Computed values

* w-aluminum nitride, Co substitutional on Al (CoAl), charge +1, spin 5/2, about C3v symmetry, nucleus: N with 1 Co at 1.90 Å and 3 Al at 1.92 Å, 1.9 Å from the atom with the most spin, mean of 4 alike: r2SCAN on HSE06 geometries (remark: in a test radical the isotropic part was over 25% off the all-electron value) isotropic ¹⁴N hyperfine coupling a 7.54 MHz, axial ¹⁴N hyperfine coupling b (A∥ = a + 2b) 1.61 MHz
* wurtzite gallium nitride, Ca-Cd pair (CaGa–CdGa), charge +1, spin 3/2, about C1 symmetry, nucleus: N with 3 Ga at 1.96 to 1.98 Å and 1 Ca at 2.26 Å, with the most spin: HSE06 hybrid DFT (remark: a state with opposed spins is lower; the ground state is unsure) isotropic ¹⁴N hyperfine coupling a 9.25 MHz, axial ¹⁴N hyperfine coupling b (A∥ = a + 2b) 11.8 MHz, quadrupole coupling eQVzz/h of ¹⁴N 3.93 MHz, field-gradient asymmetry η 0.05, net spin on the atom (in its Voronoi cell) 0.753 electrons, net s spin on the atom (in its PAW sphere) 0.020 electrons
* BN [F-43m], C on B's site next to a vacancy of B, charge 0, spin 1, about Cs symmetry, nucleus: N with 3 B at 1.51 to 1.52 Å, 2.75 Å from the atom with the most spin, mean of 2 alike: HSE06 hybrid DFT isotropic ¹⁴N hyperfine coupling a 26.4 MHz, axial ¹⁴N hyperfine coupling b (A∥ = a + 2b) 14.4 MHz, quadrupole coupling eQVzz/h of ¹⁴N 1.54 MHz, field-gradient asymmetry η 0.12, net spin on the atom (in its Voronoi cell) 0.538 electrons, net s spin on the atom (in its PAW sphere) 0.025 electrons
* β-silicon nitride [P6₃/m, hexagonal], Rh substitutional on Si (RhSi), charge -2, spin 3/2, about Cs symmetry, nucleus: N with 2 Si at 1.65 Å and 1 Rh at 2.07 Å, 2.07 Å from the atom with the most spin: DD-PBE0 on HSE06 geometries isotropic ¹⁴N hyperfine coupling a 12.2 MHz, axial ¹⁴N hyperfine coupling b (A∥ = a + 2b) 1.11 MHz, quadrupole coupling eQVzz/h of ¹⁴N -1.76 MHz, net spin on the atom (in its Voronoi cell) 0.136 electrons
* hexagonal lanthanum oxide, N-vacancy pair (NO–VLa), charge -3, spin 1/2, on the O site with 6 La at a mean 2.73 Å, about C1 symmetry, nucleus: N with 5 La at 2.42 to 2.77 Å, part of the defect and with the most spin: DD-PBE0 on HSE06 geometries isotropic ¹⁴N hyperfine coupling a 15.7 MHz, axial ¹⁴N hyperfine coupling b (A∥ = a + 2b) 37.0 MHz, quadrupole coupling eQVzz/h of ¹⁴N 5.74 MHz, net spin on the atom (in its Voronoi cell) 0.895 electrons
* monoclinic ZrO2 [P21/c], N on O's site next to Sc on Zr's site, charge -1, spin 1/2, on the O site with 4 Zr at a mean 2.21 Å, about C1 symmetry, nucleus: N with 3 Zr at 2.15 to 2.21 Å and 1 Sc at 2.56 Å, part of the defect and with the most spin: r2SCAN on HSE06 geometries (remark: this charge is never the stable one; in a test radical the isotropic part was over 25% off the all-electron value) isotropic ¹⁴N hyperfine coupling a 38.7 MHz, axial ¹⁴N hyperfine coupling b (A∥ = a + 2b) 35.3 MHz
* sinoite (disilicon dinitride oxide), F-N pair (FO–NO), charge +1, spin 1/2, about Cs symmetry, nucleus: N with 3 Si at 1.72 to 1.73 Å, 2.76 Å from the atom with the most spin, mean of 2 alike: r2SCAN on HSE06 geometries (remark: in a test radical the isotropic part was over 25% off the all-electron value) isotropic ¹⁴N hyperfine coupling a 2.79 MHz, axial ¹⁴N hyperfine coupling b (A∥ = a + 2b) 2.43 MHz